In experiments on ZnSiO3 (phase not stated), the formation enthalpy is -1260 kJ/mol (298 K).
Task: estimate the WC result for zinc metasilicate ilmenite.
Answer: formation enthalpy -2.39 eV per atom

In experiments on In2Te3 (ZnS type, F-43m), the formation enthalpy is -199 kJ/mol, or -0.412 eV/atom (298 K).
Task: estimate the vdW-DF-cx result for diindium tritelluride in Cc, #9.
Answer: formation enthalpy -0.27 eV per atom

Task: estimate the MS2 result for Ru8N5 in P4/mmm (on the lattice of Ta8N5).
Answer: net magnetic moment μ 0.29 μB per atom

Q: What does PBE give for Li₂AuAl₃O₆ in C2/m, #12?
A: The formation enthalpy is -2.35 eV per atom.